Computed values

We ran rVV10 on Ta_Sn[0] in TaSn2S4Se2 [C2/m, monoclinic] (supercell size: 27 atoms, reference: pure elements) and found that its ΔE_f is -1.7 eV. We ran SCAN+rVV10 on TiSbTe [Immm] and found that its calculated energy gap is 0.0 eV. We ran HISS+SOC on the (010) surface of In2Au2Sn [P21/m] (9.4 Å film) and found that its work function is 4.5 eV. We ran r2SCAN on Cd_Sc in Sc4AlN5 [I4/m, tetragonal] (substitution level 1/12) and found that its cell length a is 7.013 Å, its unit cell dimension c is 4.474 Å, its average distance from the impurity site to the 6 nearest atoms is 2.346 Å and its volume change per atom is 1.028 %. We ran HSE06+D3 on a 2D sheet of GeAsSe [C2/m, monoclinic] (thickness of 5 layers) and found that its ⟨d_NN⟩ is 2.402 Å, its thickness between the outermost atoms is 26.54 Å and its average layer spacing d_avg is 5.787 Å. We ran PBEsol on FeSi4As4 [P1] and found that its atomic volume is 18 Å³/atom. When the (100) face of Pt5Zn2Al [Pbam, orthorhombic] (5.4-Å-thick slab) is calculated with PBEsol (remark: doubtful), the density of electronic states g(E) within roughly 0.2 eV on either side of the Fermi level is 0.518 states/eV per atom. We ran HSE06 on Sn_Al (site 2 of 5) in In2Al5As7 [Cm, monoclinic] (substitution level 1/15) (remark: doubtful: it includes the strain energy of another functional's geometry) and found that its substitution energy E_sub is 2.2 eV. We ran AM05 on Si_Ga in AuGa [Pnma, orthorhombic] (25% Si doping) and found that its density of electronic states g(E) within roughly 0.4 eV on either side of the Fermi level is 0.291 states/eV per atom. We ran r2SCAN on the (010) face of PbHfO3 [P21/m, monoclinic] (6.9-Å-thick slab) and found that its CBM depth below vacuum is 2.2 eV. We ran r2SCAN on Zr5Sn3 [P63/mcm, hexagonal] and found that its cell length a is 8.515 Å and its unit cell dimension c is 5.806 Å. In experiments on it, a = 8.461 Å (Mn5Si3 type). When Pt_Sn in A15 V3Sn (substitution level 1/8) is calculated with r2SCAN+SOC, the density of electronic states g(E) within roughly 0.4 eV on either side of the Fermi level is 1.167 states/eV per atom.